{"compound": "Mo(C₆H₆)₂ on clean Co(0001)", "system": "adsorbed as the whole molecule, 1.19 per square nanometre", "method": "r²SCAN+rVV10", "remark": "partly dissociated, with a bond stretched by over 18%", "sum of the net atomic Bader charges over the adsorbate [e]": -0.80, "adsorbate-induced work-function shift, Δφ [eV]": -1.90, "absolute Hirshfeld spin moment of the adsorbate [Bohr magnetons]": 0.64}
{"compound": "C₂H₂ adsorbed on the hydroxylated anatase TiO₂ (001) surface (4.7 terminal OH nm⁻²)", "system": "adsorbed as the whole molecule, 0.78 per square nanometre", "method": "r²SCAN+rVV10", "remark": "the real surface's reconstruction is left out; some Bader basins are ill defined", "sum of the net atomic Bader charges over the adsorbate [e]": 0.04}
{"compound": "SiMe3(NHSiMe3) adsorbed on bare α-quartz SiO2(0001), closed by siloxane bridges", "system": "adsorbed as the whole molecule, 0.70 per square nanometre", "method": "r²SCAN+rVV10", "sum of the net atomic Bader charges over the adsorbate [e]": 0.02, "adsorption-induced change in vacuum level, ΔE_vac [eV]": 0.08}
{"compound": "NH3 adsorbed on fluorinated β-Ga2O3(010), with 2.9 terminal F and 8.7 bridging F per nm²", "system": "coverage 0.73 per nm², intact", "method": "r²SCAN+rVV10", "remark": "the surface is metastable, as it has a lower form; a bond of the surface opens", "sum of the net atomic Bader charges over the adsorbate [e]": 0.23, "adsorption-induced change in vacuum level, ΔE_vac [eV]": -0.69}
{"compound": "Mo(N(CH3)2)2(NH2) adsorbed on Mo/N-terminated β-Mo2N(001)", "method": "rev-vdW-DF2", "Bader net charge Q_ads [e]": -0.32, "ΔΦ upon adsorption (1 adsorbate per 1.08 nm²) [eV]": -0.94, "largest harmonic frequency of the adsorbed species [cm^-1]": 3423}
{"compound": "(benzene)(1,3-cyclohexadiene)ruthenium adsorbed on bare monoclinic WO3(001)", "system": "adsorbed as the whole molecule, 0.92 per square nanometre", "method": "r²SCAN+rVV10", "remark": "the gap nearly closes, so it's sensitive to the cell and method", "sum of the net atomic Bader charges over the adsorbate [e]": 0.83, "adsorption-induced change in vacuum level, ΔE_vac [eV]": -3.05, "absolute Hirshfeld spin moment of the adsorbate [Bohr magnetons]": 0.85}
{"compound": "Mo(NtBu)2(NMe2)2 adsorbed on TiN(111), with a full layer of O in the places of the next N", "system": "adsorbed as the whole molecule, 0.68 per square nanometre", "method": "r²SCAN+rVV10", "remark": "an idealized termination; a bond of the surface opens", "sum of the net atomic Bader charges over the adsorbate [e]": 0.28, "adsorbate-induced work-function shift, Δφ [eV]": -2.11}
{"compound": "trimethyl(pyrrolidino)silane adsorbed on bare Ru(0001)", "system": "coverage 0.99 per nm², intact", "method": "r²SCAN+rVV10", "sum of the net atomic Bader charges over the adsorbate [e]": 0.02, "adsorbate-induced work-function shift, Δφ [eV]": -1.73}